Simulation summary

- tetragonal Zr$_{2}$CrAg (P4/mmm): MACE-MPA-0 (machine-learned potential) (remark: doubtful: it relaxed to a cell whose proportions differ from the given one's by over 8%) G$_{VRH}$ 33.48 GPa, VRH Young's modulus 89.47 GPa, C11 156.2 GPa, C12 46.41 GPa, C13 72.25 GPa, C33 125.0 GPa
- monoclinic Th$_{2}$NAsO (Cm): MACE-MPA-0+D3(BJ) (machine-learned potential) G$_{VRH}$ 65.82 GPa, VRH Young's modulus 167.6 GPa, highest zone-center phonon frequency of the computed cell 485.1 cm^-1, energy per atom referenced to the P3m1 atomic arrangement 0.490 meV/atom, Poisson's ratio (Hill) 0.273, isotropic aggregate V$_{P}$ 4.660 km/s
- rhombohedral SrZnGe$_{2}$O$_{6}$ (R-3): rigid-ion Morse (force field) G$_{VRH}$ 47.80 GPa, VRH Young's modulus 123.2 GPa, C11 288.1 GPa, C12 98.60 GPa, C13 24.52 GPa, C33 116.3 GPa
- RePd5 (Cmmm): MACE-MPA-0 (machine-learned potential) G$_{VRH}$ 80.14 GPa, VRH Young's modulus 211.0 GPa, Poisson's ratio (Hill) 0.317, isotropic aggregate V$_{P}$ 4.777 km/s, transverse sound velocity v$_{t}$ of the polycrystalline aggregate 2.475 km/s, elastic Debye temperature θ$_{D}$ 333.0 K
- trigonal InSbSSe$_{2}$ (P3m1): PET-OMAD-S+D3(BJ) (machine-learned potential) G$_{VRH}$ 23.24 GPa, VRH Young's modulus 60.94 GPa, C11 94.98 GPa, C12 35.71 GPa, C13 32.98 GPa, C33 90.51 GPa
- rhombohedral Ta$_{6}$Al$_{7}$ (R-3m): EAM (force field) G$_{VRH}$ 33.71 GPa, VRH Young's modulus 92.85 GPa, C11 174.3 GPa, C12 105.3 GPa, C13 100.0 GPa, C33 174.9 GPa
- tetragonal Ti$_{3}$Cr$_{2}$ (I4/mmm): SevenNet-l3i5 (machine-learned potential) G$_{VRH}$ 14.02 GPa, VRH Young's modulus 40.86 GPa, C11 214.1 GPa, C12 127.5 GPa, C13 125.6 GPa, C33 237.5 GPa
- cubic CaAlCl$_{6}$ (Fm-3m): PET-MAD-S 1.6 (machine-learned potential) G$_{VRH}$ 16.34 GPa, VRH Young's modulus 41.42 GPa, C11 78.92 GPa, C12 5.07 GPa, C44 8.79 GPa, Poisson's ratio (Hill) 0.268
- hexagonal Sc$_{2}$Mn$_{3}$Fe (P6$_{3}$/mmc): SevenNet-l3i5 (machine-learned potential) G$_{VRH}$ 23.32 GPa, VRH Young's modulus 66.37 GPa, C11 187.5 GPa, C12 120.1 GPa, C13 116.7 GPa, C33 217.3 GPa
- orthorhombic Cd$_{3}$Be$_{2}$Se$_{5}$ (Imm2): PET-OMAD-S (machine-learned potential) G$_{VRH}$ 23.94 GPa, VRH Young's modulus 63.27 GPa, Poisson's ratio (Hill) 0.322, isotropic aggregate V$_{P}$ 4.101 km/s, transverse sound velocity v$_{t}$ of the polycrystalline aggregate 2.103 km/s, elastic Debye temperature θ$_{D}$ 246.5 K
- NiCuAl (Imma): MACE-MPA-0 (machine-learned potential) G$_{VRH}$ 51.91 GPa, VRH Young's modulus 138.5 GPa, Poisson's ratio (Hill) 0.334, isotropic aggregate V$_{P}$ 5.661 km/s, transverse sound velocity v$_{t}$ of the polycrystalline aggregate 2.827 km/s, elastic Debye temperature θ$_{D}$ 404.6 K
- cubic KVCl$_{6}$ (F-43m): PBEsol G$_{VRH}$ 3.05 GPa, VRH Young's modulus 8.27 GPa, C11 11.70 GPa, C12 8.41 GPa, C44 4.61 GPa
- cubic Hf$_{4}$BC$_{3}$ (Pm-3m): PET-MAD-S 1.6 (machine-learned potential) G$_{VRH}$ 158.2 GPa, VRH Young's modulus 375.1 GPa, C11 441.9 GPa, C12 77.47 GPa, C44 143.9 GPa, Poisson's ratio (Hill) 0.186
- Ce2CoRuSi2 (P-4m2): MACE-MPA-0 (machine-learned potential) G$_{VRH}$ 27.15 GPa, VRH Young's modulus 71.94 GPa, C11 133.4 GPa, C12 58.50 GPa, C13 40.33 GPa, C33 89.34 GPa
- hexagonal NpI$_{3}$ (neptunium triiodide) (P6$_{3}$/m): PET-OMat-S+D3(BJ) (machine-learned potential) (remark: not the ground state) G$_{VRH}$ 13.83 GPa, VRH Young's modulus 35.59 GPa, C11 38.93 GPa, C12 14.62 GPa, C13 27.33 GPa, C33 42.54 GPa
- Y2SnN (P63/mmc): PET-MAD-S 1.6 (machine-learned potential) G$_{VRH}$ 56.94 GPa, VRH Young's modulus 142.3 GPa, C11 158.0 GPa, C12 62.78 GPa, C13 54.35 GPa, C33 197.8 GPa
- NbIr2Co (P4/mmm): PET-OMat-S (machine-learned potential) G$_{VRH}$ 161.9 GPa, VRH Young's modulus 404.0 GPa, C11 419.7 GPa, C12 181.9 GPa, C13 193.0 GPa, C33 424.4 GPa
- Sr2SiO4 (I4/mmm): WC G$_{VRH}$ 84.20 GPa, VRH Young's modulus 210.2 GPa, C11 230.6 GPa, C12 92.89 GPa, C13 88.83 GPa
- cubic Sc$_{2}$Pt$_{6}$B (Fm-3m): MACE-MPA-0 (machine-learned potential) (remark: doubtful: the cell is unstable against strain in DFT) G$_{VRH}$ 48.47 GPa, VRH Young's modulus 134.9 GPa, C11 293.5 GPa, C12 164.2 GPa, C44 39.93 GPa, Poisson's ratio (Hill) 0.392
- rhombohedral BaRa$_{2}$Ga$_{3}$Si$_{3}$H$_{3}$ (R3): r2SCAN G$_{VRH}$ 39.73 GPa, VRH Young's modulus 94.50 GPa, C11 121.0 GPa, C12 21.77 GPa, C13 25.87 GPa
- PbMgSn2S4 (Cmmm), on the lattice of PbMgSn2Se4: r2SCAN G$_{VRH}$ 24.28 GPa, VRH Young's modulus 59.95 GPa, Poisson's ratio (Hill) 0.235, isotropic aggregate V$_{P}$ 3.842 km/s, transverse sound velocity v$_{t}$ of the polycrystalline aggregate 2.262 km/s, elastic Debye temperature θ$_{D}$ 251.5 K
- monoclinic Al$_{3}$Te$_{2}$Se$_{2}$ (C2/m): PET-OMat-S (machine-learned potential) G$_{VRH}$ 28.97 GPa, VRH Young's modulus 71.05 GPa, Poisson's ratio (Hill) 0.226, isotropic aggregate V$_{P}$ 4.104 km/s, transverse sound velocity v$_{t}$ of the polycrystalline aggregate 2.441 km/s, elastic Debye temperature θ$_{D}$ 278.5 K
- trigonal GaAl$_{4}$BAs$_{6}$ (P3m1): PBEsol G$_{VRH}$ 42.03 GPa, VRH Young's modulus 106.5 GPa, C11 133.6 GPa, C12 47.97 GPa, C13 40.52 GPa
- cubic MgScPdNi (F-43m): PET-OMat-S (machine-learned potential) G$_{VRH}$ 31.46 GPa, VRH Young's modulus 85.57 GPa, C11 121.8 GPa, C12 91.82 GPa, C44 51.48 GPa, Poisson's ratio (Hill) 0.360